According to GGA-PBEsol, NbMo₂ [P3̄m1, trigonal] (biaxially strained by +3.6% in the (0001) plane, cell otherwise fixed) has a density of states within about 0.2 eV of the Fermi level of 0.574 states/eV per atom, a mean Fermi velocity of 7.035 10⁵ m/s, an energy relative to the unstrained cell of 63.24 meV/atom and a mean in-plane stress, positive in tension of 16.50 GPa. At the GGA-PBEsol level, Hg₂SSe [R3̄m, rhombohedral] (using the Cd₂SSe cell parameters) shows a density of states within about 0.2 eV of the Fermi level of 0.469 states/eV per atom and a mean Fermi velocity of 5.807 10⁵ m/s. At the LDA+SOC level, C15 HfV2 [Fd-3m] shows a density of states within about 0.2 eV of the Fermi level of 1.848 states/eV per atom. According to GGA-PBE, Hg₂AsF [R3m, rhombohedral] (P = 10 GPa) has a density of states within about 0.2 eV of the Fermi level of 0.258 states/eV per atom and a mean Fermi velocity of 6.494 10⁵ m/s.